Simulation summary

| crystal | symmetry | case | functional | remark | shortest F nearest-neighbour distance [angstrom] | longest F–X distance (X = first-shell neighbor) [angstrom] |
|---|---|---|---|---|---|---|
| Li2ZrF6 | P-31m | +1% biaxial strain in the (0001) plane, other dimensions held | GGA-PBEsol | doubtful | 2.021 | 2.037 |